DFT results

Nb2Ti [P6_3/mmc] was studied in HISS (remark: doubtful: the cell and its end members may not have kept one structure), where its mixing enthalpy (reference states: Ti and Nb, both in space group P6/mmm) equals 9.806 meV per atom.